First-principles data

| Crystal | Symmetry | Case | Theory | Result |
|---|---|---|---|---|
| MoCd7Sn8Sb8As8 | P1, #1 | - | r2SCAN+rVV10 | volume per atom 31 Å3/atom |
| SrRh3Sb2 | C2/m, #12 | (11-3) surface | r2SCAN | surface energy 1.1 J m⁻² |